DFT results

[r²SCAN] La2Cu3MnGe4 [P-4m2, No. 115], point defect V_La^{×}, supercell size: 30 atoms: density of states within about 0.4 eV of the Fermi level = 0.368 states/eV per atom, spin polarisation near the Fermi level = 14.42 %, net spin moment of the cell = 11.4 μB, largest spin moment on one atom = 3.904 μB
[r²SCAN] WAl5 [P6322, No. 182], point defect Ti_Al (site 1 of 3), on 1 of 40 sublattice sites: density of states within about 0.4 eV of the Fermi level = 0.218 states/eV per atom
[optB88-vdW] PtPd3Se8 [C2/m, No. 12], point defect Pt_i^{×}, supercell size: 36 atoms: density of states within about 0.4 eV of the Fermi level = 0.375 states/eV per atom
[GGA-PBEsol] MgFeC2O6 [R-3, No. 148]: density of states within about 0.4 eV of the Fermi level = 0.350 states/eV per atom, spin polarisation near the Fermi level = -100 %, largest spin moment on one atom = 3.490 μB
[r2SCAN+SOC] Sr5Au2Ga [Fmmm, No. 69]: density of states within about 0.4 eV of the Fermi level = 0.739 states/eV per atom
[r2SCAN+SOC] PbO2 [Pnma, No. 62], point defect Ga_Pb, on 1 of 8 sublattice sites: density of states within about 0.4 eV of the Fermi level = 0.712 states/eV per atom
[HSE06] In3GaP2Sb2 [Pm, No. 6], point defect V_In^{×} (site 1 of 3), supercell size: 32 atoms: density of states within about 0.4 eV of the Fermi level = 0.139 states/eV per atom
[r²SCAN] Ba2IrCu [R3m, No. 160], point defect Ag_Cu, on 1 of 7 sublattice sites: density of states within about 0.4 eV of the Fermi level = 0.643 states/eV per atom
[GGA-PBEsol] SiGe [R3, No. 146], point defect Ge_Si^{×} (next to 2 Ge and 2 Si), supercell size: 32 atoms: density of states within about 0.4 eV of the Fermi level = 0.197 states/eV per atom
[HSE06] TiNbNi2Si4 [P4mm, No. 99], point defect V_Nb^{×}, supercell size: 32 atoms: density of states within about 0.4 eV of the Fermi level = 0.458 states/eV per atom
[GGA-PBEsol] Ta2Si [Pnma, No. 62], point defect Co_Ta (10-fold site), on 1 of 16 sublattice sites: density of states within about 0.4 eV of the Fermi level = 0.494 states/eV per atom, spin polarisation near the Fermi level = -7.06 %, net spin moment of the cell = 0.973 μB, largest spin moment on one atom = 0.709 μB
[GGA-PBEsol] Zr4RhCo [I422, No. 97], point defect H_i^{×}, supercell size: 24 atoms: density of states within about 0.4 eV of the Fermi level = 1.168 states/eV per atom